First-principles data

When RuCpEt(CO)2 adsorbed on amorphous SiO2 with 4.1 OH per nm² (coverage 0.69 per nm², intact) is calculated with r2SCAN+rVV10 (remark: one small patch, and a learned potential made the glass; the surface is metastable, as it has a lower form), the distortion energy of the surface on adsorption is 0.06 eV, the adsorbate strain energy (distortion/interaction analysis) is 0.03 eV, the E_int between the deformed adsorbate and surface is -1.06 eV and the nonlocal correlation contribution to the adsorption energy (dispersion) is -0.65 eV.